At the r2SCAN level, Pd5Te (palladium telluride) (#65) shows an occupation n_4d per Pd atom of 9.3, a barycentre of the filled part of the Pd 4d band referenced to the Fermi energy of -2.56 eV, an occupation n_5s per Te atom of 1.7, a barycentre of the filled part of the Te 5s band referenced to the Fermi energy of -12.47 eV, an occupation n_5p per Te atom of 3.7 and a barycentre of the filled part of the Te 5p band referenced to the Fermi energy of -5.49 eV.
According to r2SCAN, Sc2WRu5B2 (scandium tungsten ruthenium boride) (#127) has an occupation n_3d per Sc atom of 1.8, a barycentre of the filled part of the Sc 3d band referenced to the Fermi energy of -2.16 eV, an occupation n_5d per W atom of 4.7, a barycentre of the filled part of the W 5d band referenced to the Fermi energy of -3.31 eV, an occupation n_4d per Ru atom of 7.3 and a barycentre of the filled part of the Ru 4d band referenced to the Fermi energy of -2.61 eV.
At the r2SCAN level, Sr3Y2O6 (strontium yttrium oxide) (#139) shows an occupation n_4d per Y atom of 1.4, a DOS-weighted average of E − E_VBM over occupied Y 4d states of -2.01 eV, an occupation n_2p per O atom of 5.1 and a DOS-weighted average of E − E_VBM over occupied O 2p states of -1.42 eV.
At the r2SCAN level, LaHfIr (P4/nmm) shows an occupation n_5d per La atom of 2.3, a barycentre of the filled part of the La 5d band referenced to the Fermi energy of -1.79 eV, an occupation n_4f per La atom of 0.2, a barycentre of the filled part of the La 4f band referenced to the Fermi energy of -1.89 eV, an occupation n_5d per Hf atom of 2.9 and a barycentre of the filled part of the Hf 5d band referenced to the Fermi energy of -2.48 eV.